DFT results

MACE-MPA-0 (machine-learned potential) gives B₂CaO₆Zr (R3̄c) a lowest q = 0 optical phonon frequency ν_opt (minus sign if imaginary) of 57.66 cm⁻¹.
DFT (r2SCAN) gives AlCaInS₄ (Cmcm) a lowest q = 0 optical phonon frequency ν_opt (minus sign if imaginary) of 40.29 cm⁻¹, a Tr(κL)/3 at room temperature of 5.429 W/mK and an average lattice thermal conductivity of the isotopically pure crystal at room temperature of 5.451 W/mK.